Simulation summary

[HISS] AuBaS₃Sc [P2₁/m, monoclinic], (010) facet, t_film = 3.9 Å: calculated smallest direct gap = 4.177 eV
[HSE12] K₂Po (dipotassium polonide) [Fm3̄m, cubic], (111) facet, t_film = 4.8 Å: calculated smallest direct gap = 2.607 eV
[rVV10] Cl₆HgPt [C2/m, monoclinic], nanosheet, thickness 1 layer: calculated smallest direct gap = 1.019 eV
[HSE06] CsHO [Pnma, orthorhombic], (010) facet, t_film = 8.6 Å: calculated smallest direct gap = 3.597 eV